Computed values

compound	symmetry	case	theory	result
monoclinic InHg2AgSe3S	No. 8	-	r²SCAN	average volume per atom 28 Å³/atom
Pb3Sn3S2Se4	P-3m1	(10-10) surface, 7.3 Å film	r²SCAN+rVV10	calculated direct gap Eg,dir 0.989 eV